First-principles data

## La6AuTe5 (C2/m)
r²SCAN+rVV10 results
avg. Bader charge (La): 1.53 e
avg. Bader charge (Au): -2.10 e
avg. Bader charge (Te): -1.42 e

## LaCrSe3 (Pnma)
r²SCAN results
effective mass of electrons: 0.66 m_0

## huntite-type terbium ferroborate
r²SCAN+U results
Néel temperature T_N with the 4f magnetic moments neglected: 39 K
mean-field transition temperature T_MF without 4f moments: 73 K
θ_CW without 4f moments: -115 K
magnon energy bandwidth: 9.1 meV
highest magnon speed: 3.5 km/s
minimum magnon velocity v_min: 2.2 km/s

## TiCoNi2 (I4/mmm)
r²SCAN results
magnitude of C_Q(Co): 68.9 MHz
highest Co NQR frequency: 14.8 MHz
nickel electric field gradient (V_zz): -0.22 ×10²¹ V/m²
η_Q(Ni): 0.00
magnitude of C_Q(Ni): 0.850 MHz
highest Ni NQR frequency: 0.425 MHz

## LaCuMgFeO6 (Pc)
r²SCAN+U results
energy offset ΔE to the next same-spin valence band: 0.00 eV

## GdScS3 (Pnma)
r²SCAN results
effective mass of electrons: 3.00 m_0

## Rb2ThPaTe4 (P2/m)
r²SCAN+rVV10 results
Pa–Te nearest-neighbor distance: 3.16 Å
Th–Te nearest-neighbor distance: 3.17 Å
Rb–Te nearest-neighbor distance: 3.58 Å

## CaSn3 (P4mm)
r²SCAN results
Fermi-level density of states g(E_F) in the presence of SOC: 0.22 per eV per atom

## LaIrGa2Al4 (P4/mmm)
r²SCAN results
lightness in the CIE L*a*b* color space: 76
a*: 2
CIELAB b*: 1
C* (CIELAB color): 2

## ThCoGe (Cmcm)
r²SCAN results
lightness in the CIE L*a*b* color space: 73
a*: -1
CIELAB b*: 0.00
C* (CIELAB color): 1

## Ca2Co2GeC (Immm)
r²SCAN results
calcium electric field gradient (V_zz): 2.70 ×10²¹ V/m²
η_Q(Ca): 0.54
magnitude of C_Q(Ca): 2.67 MHz
highest Ca NQR frequency: 0.554 MHz
cobalt electric field gradient (V_zz): -3.42 ×10²¹ V/m²
η_Q(Co): 0.67

## PdAuSb4 (P21/c)
r²SCAN results
lightness in the CIE L*a*b* color space: 83
a*: 0.00
CIELAB b*: -2
C* (CIELAB color): 2

## Sn3TeS8 (R-3m)
HSE results
theoretical minimum vertical gap between the valence and conduction bands: 1.89 eV
theoretical electronic band gap E_g with SOC included: 0.97 eV
theoretical smallest same-k valence-to-conduction gap with SOC: 1.86 eV

## V4O3F9 (P1)
r²SCAN+U results
conduction-band density-of-states effective mass: 12 m_0
effective density of states in the conduction band at room temperature: 1e+21 cm^-3
ΔE to next CB (same spin): 0.30 eV
hole eff. mass: 5.5 m_0
density of states effective mass of holes: 6.7 m_0
hole effective density of states (Nv) at room temperature: 4.3e+20 cm^-3

## T′-Eu2CuO4
r²SCAN results
rate of change of the band gap with pressure: -11.9 meV/GPa
theoretical ∂E_g/∂(ln V): 1.73 eV
theoretical dE_g^dir/d ln V: 1.98 eV
fractional change in magnetic moment per fractional change in volume: 0.08
incompressibility K: 145 GPa

## Mg2In2S5 (P-3m1)
r²SCAN+rVV10 results
effective mass of conduction electrons within the a–b plane: 0.22 m_0
electron effective mass along c: 0.28 m_0